Computed values

[DFT (r2SCAN)] corundum (aluminium oxide), fluorine substituting for oxygen paired with fluorine substituting for oxygen (F_O–F_O), net charge -2 e (remark: such values missed their lab check, which had only other elements): defect-induced change in the 2p binding energy of one aluminum atom 3.7 Å from the center of the defect (initial-state model, relative to the perfect crystal) = -1.79 eV, defect-induced change in the 2p binding energy of one aluminum atom 4.1 Å from the center of the defect (initial-state model, relative to the perfect crystal) = -1.27 eV